Within optPBE-vdW, Li at the Pd position (Li_Pd) (11-fold site) in Pd₂Ge [P31m, #157] (1 in 18) (remark: doubtful: it includes the strain energy of another functional's geometry) is found to have a substitution energy of -0.44 eV.
Within optB88-vdW, Co₅RuGe₂Si [Amm2, #38] (remark: doubtful: it includes the strain energy of another functional's geometry) is found to have an energy of formation of -0.11 eV per atom.